crystal	case	theory	remark	result
cyclo[CH2CH2CH2CH2CH2]* on Si-terminated Mo3Si(110)	-	RPBE//rev-vdW-DF2	the same calculation in rev-vdW-DF2 missed its lab check	adsorption energy (negative if bound) 0.25 eV; formation energy (against CH4(g) and H2(g)) 4.35 eV
SiH4 adsorbed on the (111) face of rhodium with an existing adlayer of 1.3 acac/nm²	1.57 nm² cell, acac: acetylacetonate	rev-vdW-DF2	this method missed its lab check on clean surfaces; it may split as it lands	adsorption energy (negative if bound) -0.17 eV